Simulation summary

We ran SCAN+rVV10 on TiFe2B4 (Immm) and found that its spin polarisation near the Fermi level is -54.07 % and its largest spin moment on one atom is 1.896 μB.
When VTiMoS6 (P3m1) (on the lattice of WTiMoS6) is calculated with HSE06+D3(BJ), the spin polarisation near the Fermi level is 11.12 % and the largest spin moment on one atom is 1.052 μB.
We ran v2-sregTM on MnTiVO4 (Cm) and found that its spin polarisation near the Fermi level is -28.92 % and its largest spin moment on one atom is 4.233 μB.
When InPd<sub>6</sub>Gd<sub>2</sub> (No. 164) (+1.5% [0001] uniaxial strain) is calculated with EV93, the spin polarisation near the Fermi level is -1.13 % and the largest spin moment on one atom is 6.792 μB.